Within G0W0@HSE06 with spin-orbit coupling, L12 SnMg3 (start: HSE06) is found to have a classification margin from one-shot GW of 0.04 eV, an E_inv (G0W0, negative for inverted bands) of -0.04 eV and a persistent inversion energy in the single-shot GW approximation of 0.00 eV.
Cs5CI4 (No. 2) was studied in DFT-r2SCAN, where its calculated direct gap Eg^dir equals 2.91 eV.
Within DFT-r2SCAN, HfZn3 (Pm-3m) is found to have a density of 9.74 g cm⁻³, an atomization energy per atom of 2.91 eV atom⁻¹ and a density of states at the Fermi energy of 0.57 per eV per atom.
CdIrFe3 (No. 10) was studied in DFT-r2SCAN, where its largest site-resolved magnetic moment equals 3.03 μ_B, its magnetization equals 1.51 T, its magnitude of the spin polarization at the Fermi level equals 37 % and its energy by which FM order is favored over the best competing order equals 49 meV per magnetic atom.
Sn2GeAs4 (No. 113) was studied in r²SCAN+rVV10, where its atomic volume equals 25.3 Å³/atom.
Within DFT-HSE06, SnCd2GeP4 (No. 82) is found to have a calculated direct gap Eg^dir of 1.40 eV.
NiNb3Si2 (No. 62) was studied in DFT-r2SCAN, where its E_f equals -0.58 eV atom⁻¹.
Within DFT-r2SCAN, BaH2 (P63/mmc) is found to have a net spin moment of 0.00 μ_B/atom.